BaLa2Zn3 [P4/mmm, no. 123] by DFT-r2SCAN => shortest La–Zn bond length 3.22 Å, shortest Ba–Zn bond length 3.55 Å
Cu2PtO5 [C2/c, no. 15] by DFT-r2SCAN => shortest Cu–O bond length 1.89 Å, shortest Pt–O bond length 1.96 Å
AgZn6Al5 [C2/m, no. 12] by DFT-r2SCAN => shortest Zn–Al bond length 2.72 Å, shortest Ag–Zn bond length 2.75 Å
Y2CrO5 [Pnma, no. 62] by r2SCAN+U => shortest Cr–O bond length 1.73 Å, shortest Y–O bond length 2.24 Å
Sr12Au5In [Immm, no. 71] by DFT-r2SCAN => distance between nearest gold atoms 2.96 Å, shortest Sr–Au bond length 3.15 Å, shortest Sr–In bond length 3.66 Å
MnZrCl6 [R-3] by r2SCAN+U+rVV10 => shortest Zr–Cl bond length 2.47 Å, shortest Mn–Cl bond length 2.54 Å
Lu2CH2 [P-3m1, no. 164] by DFT-r2SCAN => shortest Lu–H bond length 2.22 Å, shortest Lu–C bond length 2.42 Å
HoI2Br [C2/m, no. 12] by r2SCAN+rVV10 => shortest Ho–Br bond length 2.78 Å, shortest Ho–I bond length 3.00 Å
MgAg6Al [P4/mmm, no. 123] by DFT-r2SCAN => distance between nearest silver atoms 2.83 Å, shortest Ag–Al bond length 2.87 Å, shortest Mg–Ag bond length 2.87 Å
Fe3NiB2 [Fmm2, no. 42] by DFT-r2SCAN => distance between nearest boron atoms 2.10 Å, shortest Ni–B bond length 2.15 Å, shortest Fe–B bond length 2.17 Å
AuGaS2 [I-42d, no. 122] by DFT-r2SCAN => shortest Ga–S bond length 2.29 Å, shortest Au–S bond length 2.51 Å
Mg2Pd5In [Pbam, no. 55] by DFT-r2SCAN => shortest Mg–Pd bond length 2.68 Å, shortest Pd–In bond length 2.69 Å
ZrTiSi [I4/mmm, no. 139] by DFT-r2SCAN => distance between nearest titanium atoms 2.69 Å, shortest Ti–Si bond length 2.70 Å, shortest Zr–Si bond length 2.78 Å
Mg2HfRh3 [P-3m1, no. 164] by DFT-r2SCAN => shortest Hf–Rh bond length 2.64 Å, shortest Mg–Rh bond length 2.66 Å
TiMn3Pt12 [P4/mmm, no. 123] by DFT-r2SCAN => shortest Mn–Pt bond length 2.75 Å, distance between nearest platinum atoms 2.75 Å, shortest Ti–Pt bond length 2.75 Å
TaVRh6 [P4/mmm, no. 123] by DFT-r2SCAN => distance between nearest rhodium atoms 2.66 Å, shortest V–Rh bond length 2.68 Å, shortest Ta–Rh bond length 2.70 Å